compound; case; theory; remark; result
a free-standing (101) film of 5 cation layers cut from tetragonal (P42/nmc) HfO2; indexed on a 3.6 × 3.6 × 5.2 Å cell, with 1 H2O taken up on each face per 45 Å² cell; LDA on r2SCAN+rVV10 geometries; not checked against measurements; "relative energy (references: bulk monoclinic P21/c and free H2O, 0 K) 316.6 meV per cation; ΔE_bulk of the parent phase relative to the m-phase (P21/c) 114.6 meV per cation"
a free-standing (-111) film of 5 cation layers cut from monoclinic (P21/c) ZrO2; with 3 H2O taken up on each face per 44 Å² cell; r2SCAN on r2SCAN+rVV10 geometries; not checked against measurements; relative energy (references: bulk monoclinic P21/c and free H2O, 0 K) -38.8 meV per cation
a free-standing (110) film of 8 cation layers cut from polar orthorhombic (Pca21) Hf0.5Zr0.5O2; polar axis c, Hf and Zr in alternate planes, with 2 H2O taken up on each face per 37 Å² cell; r2SCAN+rVV10; not checked against measurements; "relative energy (references: bulk monoclinic P21/c and free H2O, 0 K) 99.9 meV per cation; ΔE_bulk of the parent phase relative to the m-phase (P21/c) 39.3 meV per cation"